| compound | space group | functional | formation energy [eV per atom] |
|---|---|---|---|
| cubic CoFe2Mo3C | Fd-3m, #227 | GGA-PBE | -0.04 |